(11-20)-oriented omega-phase Ti surface, 11.4 Å thick / DFT-PBEsol / work function Φ: 4.44 eV [measured: Ti (P63/mmc): work function 4.17 eV (photoelectric)]
Fe3Al (Fm-3m, #225) / DFT-PBEsol (remark: doubtful: the average over energy may be far from the value at the Fermi level itself, and can even change the other way) / density of states within about 0.4 eV of the Fermi energy: 1.044 states/eV per atom / degree of spin polarisation around EF: -20.39 %
chalcopyrite MgSiAs2 (I-42d), (110) surface, 8.4 Å film / DFT-PBEsol / surface energy: 0.71 J/m^2
(100)-oriented Co3Cu surface (I4/mmm, #139), 7.0 Å thick / DFT-PBEsol / surface energy: 2.54 J/m^2
Zr2PtNiSn2 (R3m, #160), neutral Ni_{i} center, 24 atoms per supercell / DFT-PBE / calculated HOMO-LUMO gap: 0.000 eV
Cu4TiP2As2 (P4/mmm, #123), neutral As_{Ti} center, 36 atoms per supercell / DFT (LDA) / density of states within about 0.4 eV of the Fermi energy: 0.534 states/eV per atom
TiMoN (Imma, #74) / PET-OMat-S (machine-learned potential) / K0: 237 GPa
Co3Al2GeO8 (Imm2) / DFT (r2SCAN) (remark: doubtful) / density of states within about 0.4 eV of the Fermi energy: 0.292 states/eV per atom / degree of spin polarisation around EF: -39.31 %
AuGaAl (F-43m, #216) / DFT-PBE / lowest optical phonon frequency at Γ (imaginary shown as negative): 153.2 cm^-1
(100)-oriented Fe2GaAs surface (P21, #4), 13.6 Å thick / DFT-PBE (remark: doubtful) / work function Φ: 4.43 eV
ordered Hf0.5Zr0.5O2 (C2/m, #12), neutral V_{Hf} center, 36 atoms per supercell / DFT-PBEsol / average outward movement of the atoms coordinating the defect site: 0.228 Å / max. displacement of host atoms: 0.421 Å
(010)-oriented NiCu5 surface (Cmmm, #65), 10.6 Å thick / optB88-vdW / density of states within about 0.2 eV of the Fermi energy: 0.397 states/eV per atom
CuBiTeSe (Pmc21), (010) surface, 13.1 Å film / PBE+D3 (remark: doubtful: it includes the strain energy of another functional's geometry) / surface energy: 0.35 J/m^2
WMoSe2Te2 (Pm, #6), Ta_{Mo} center, 1 in every 4 substituted / rev-vdW-DF2 / a: 5.945 Å / unit-cell parameter b: 3.442 Å / c-axis lattice parameter: 7.090 Å / mean dopant–neighbour distance over the 6 closest atoms: 2.677 Å / relative change in mean atomic volume: 0.309 %
Li2O (R-3m, #166), Zn_{Li} center, biaxial ε∥ = +1.6% on (111), doping level 1/16 / PBEsol+D3(BJ) (remark: doubtful: the moment doesn't fit the electron count, so bands are partly filled on this k-mesh) / net μ_spin per cell: 0.531 Bohr magnetons / maximum local spin moment: 0.104 Bohr magnetons
chalcopyrite AgInS2 (I-42d), Pt substituting for Ag, 1 in 8 / r2SCANh / calculated largest gap near EF: 0.739 eV / calculated HOMO-LUMO gap: 0.739 eV / net μ_spin per cell: 1.002 Bohr magnetons / maximum local spin moment: 0.569 Bohr magnetons [measured: undoped AgInS2 (chalcopyrite, I-42d): band gap 1.9 eV (298 K, low-temperature form)]